Simulation summary

* clean (100) facet of the cubic polymorph of TaN (distorted structure), surface Ta atom (bonded to 5 N, and to Mo of the adsorbate; 0.5 Å below the adsorbate-free surface's top heavy atom) beside the adsorbed product of the step MoO2Cl2 → MoO2Cl* + Cl*, coverage 0.65 per nm²: PBEsol ΔSCF on r2SCAN+rVV10 geometries (remark: its lab check passed, but had no case like this; the thin slab distorts; the surface is metastable, as it has a lower form; the program warned about the relaxation's electronic state; the slab is probably too thin, so it may be 0.4 eV off; the product may have lower forms) core-level Ta 4f7/2 binding-energy shift (relative to the substrate's own line) -0.56 eV